Simulation summary

compound & space group & system & theory & calculated band-gap energy [eV] & measured \\
\hline
BaMgTe2 & R-3m & - & r2SCAN0 & 2.95 & - \\
Ge4PbC3 & P3m1, No. 156 & - & hybrid DFT (HSE06) & 0.00 & - \\
rocksalt SrO & - & - & hybrid DFT (HSE06) & 4.77 & band gap 5.77 eV \\
ZrMnCo3Cu & R3m, No. 160 & - & hybrid DFT (HSE06) & 0.00 & - \\
InAlPSb & R3m & -1.2% biaxial strain in the (0001) plane & vdW-DF-C09 & 0.00 & - \\
Ti2Pt2GeSi & P-4m2 & +2.4% biaxial strain in the (001) plane, other dimensions held & hybrid DFT (HSE06) & 1.54 & - \\
LaFClI & R3m & - & rVV10 & 2.70 & - \\
body-centered cubic Na & - & -2.25% biaxial strain in the (111) plane, other dimensions held & DFT-PBEsol & 0.00 & unstrained Na (bcc, Im-3m): band gap 0 eV (a metal, no gap) \\